Simulation summary

[GGA-PBEsol] Co2Ni3Si10 in Immm, +1% (001) biaxial strain: longest Ni–neighbour distance in the first coordination sphere = 2.361 Å, out-of-plane strain normal to (001) = -0.728 %
[AM05] L12 FePd3: volume per atom = 14 Å3/atom
[vdW-DF-cx] indium(III) arsenide in P4/nmm (remark: doubtful): D(E) averaged from about 0.2 eV below to about 0.2 eV above EF = 0.204 states/eV per atom
[r2SCAN+D3(BJ)] diphosphorus trisulfide in C2/m (remark: doubtful: it includes the strain energy of another functional's geometry): formation enthalpy = -0.1 eV atom⁻¹ [experimental value: P2S3 (phase not stated): formation enthalpy = -19.2 kcal/mol (298 K)]
[GGA-PBE] TaNbAsP in Pc, ε_biax = +1.6% in the (010) plane, all other strains zero: mean nearest-neighbour distance = 2.585 Å, shortest Ta–neighbor distance in the first coordination shell = 2.594 Å, longest Ta–neighbour distance in the first coordination sphere = 2.654 Å
[MACE-MPA-0 (machine-learned potential)] Mn3Co6Ga2Si in I4/mmm (remark: without LO-TO splitting): ω_max(Γ) = 312 1/cm
[GGA-PBE] InGaAsP in Pmm2: volume per atom = 25 Å3/atom
[r²SCAN] ordered NiGe0.125Si0.875 in Cm, -1.6% (001) biaxial strain: D(E) averaged from about 0.4 eV below to about 0.4 eV above EF = 0.261 states/eV per atom, ⟨σ∥⟩ (tension positive) = -4.674 GPa
[GGA-PBEsol] Fe3CoPt4Ag4 in Pmm2: D(E) averaged from about 0.4 eV below to about 0.4 eV above EF = 0.901 states/eV per atom, electron spin polarization in an energy window around EF = -65.11 %, highest spin magnetic moment among all atomic sites = 3.316 Bohr magnetons
[B3LYP] cubic PbTiO3 in Pm-3m: calculated bandgap = 3.1 eV
[HSE06@PBE] ZnGaPS in R3m, -1.5% (0001) biaxial strain: calculated smallest valence-to-conduction band gap at the same k-point = 2.781 eV
[GGA-PBE] HfO2 in P42/nmc: relative energy E_rel (reference: P21/c structure) = 51.89 meV atom⁻¹